Simulation summary

When an O atom (neighbours Zn at 1.93 Å (which has 4 O), Zn at 2.08 Å (4 O), In at 2.13 Å (4 O), In at 2.48 Å (6 O); 1.81 Å from the defect) at an O vacancy (charge +2; the missing O was bonded to 4 In; nearest metals In at 2.2 Å, In at 2.5 Å, In at 2.6 Å, In at 2.6 Å and Zn at 2.9 Å) in non-crystalline In-Zn oxide of metal composition In:Zn = 1:3 (broadening = 1 eV, energy calibrated to expt. ZnO peak) is calculated with LAK with a full core hole on r2SCAN geometries (remark: not checked against measurements; a learned potential made the glass), the σ_peak (O K-edge absorption, 1st of 2 peaks) is 1.09 Mb and the O K-edge XAS intensity at the top of peak 2 of 2 (as a cross section) is 0.37 Mb. We ran r2SCAN ΔSCF on r2SCAN+rVV10 geometries on a surface C atom (bonded to 3 H, and to C of the adsorbate; 0.6 Å below the adsorbate-free surface's top heavy atom) beside reacted CO2 (turned into C2H3O2 (with CH3 from the slab, on Si)) on α-cristobalite SiO2(101) with 2.4 OSiMe3 and 2.4 OH per nm² (coverage 0.61 per nm²) (remark: its lab check passed, but had no case like this; one of several forms of this termination; other products may be lower) and found that its C 1s XPS peak position on a binding-energy scale zeroed at the adsorbate-free surface's vacuum level and calibrated with one measured line is 290.10 eV. When wurtzite AlN with 4.17% In on the cation sublattice (stress-free, Al46In2N48 SQS supercell, one configuration, monodomain) is calculated with r2SCAN meta-GGA (remark: not checked against measurements), the piezoelectric stress constant e33 is 1.42 C/m², the piezoelectric stress constant e31 is -0.58 C/m², the piezoelectric stress constant e15 is -0.31 C/m² and the e31,f is -0.97 C/m². We ran ωB97M-V//ωB97X-D3(BJ) on the gas-phase dissociative electron attachment e⁻ + TMDSO → (CH3)2SiHOSi(CH3)2⁻ + H (parent molecule: 1,1,3,3-tetramethyldisiloxane) (remark: not checked against measurements) and found that its minimum energy thermochemically required for the reaction at 0 K is 2.89 eV. We ran HSE06 hybrid DFT on O on Te's site in α-GeTe (space group R3m) (remark: this charge state isn't settled) and found that its r_min(O–Ge), charge state q = 0 is 1.85 Å, its displacement of O from the lattice site in charge state 0 is 0.85 Å, its r_min(O–Ge), charge state q = -2 is 1.86 Å and its displacement of O from the lattice site in charge state -2 is 1.18 Å. We ran HSE06 on r2SCAN geometries on an O atom (bonded to 4 Zn; 3.05 Å from the defect) at an O vacancy holding one H (charge -1; as H on metal; the missing O was bonded to 2 In and 2 Zn; nearest metals Zn at 1.9 Å, In at 2.1 Å, In at 2.1 Å, Zn at 2.5 Å and In at 3.2 Å) in non-crystalline In–Ga–Zn oxide with [In]:[Ga]:[Zn] = 5:1:6 (remark: such values missed their lab check; a learned potential made the glass; it may ionize in a larger cell; metals trap two of the electrons, and in HSE06 such forms are almost never as stable as charge +1) and found that its ¹⁷O quadrupolar coupling constant C_Q is -1.52 MHz. When HfO2:La,Ti (P21/c monoclinic), La on 12.5% and Ti on 6.25% of cation sites, compensating vacancies on 3.12% of O sites (zero pressure, one Hf26La4Ti2O62 SQS) is calculated with DFT (PBEsol), the εr^S (static, mean) is 22.1, the lowest principal static dielectric constant at constant strain is 17.5, the second-largest principal static permittivity at constant strain is 22.9 and the maximum principal value of the clamped static dielectric tensor (constant strain) is 26.0. We ran HSE06 ΔSCF on r2SCAN+rVV10 geometries on an S atom (bonded to 2 H, and to Hf of the surface; donating an H bond to O) of intact adsorbed H2S on bare monoclinic HfO2(-111) (coverage 0.76 per nm²) (remark: not checked against measurements; at best metastable, as a reacted form is lower) and found that its S 2p3/2 XPS peak shift in binding energy, referenced to S with 2 bonded H neighbours in H2S vapour is -1.30 eV.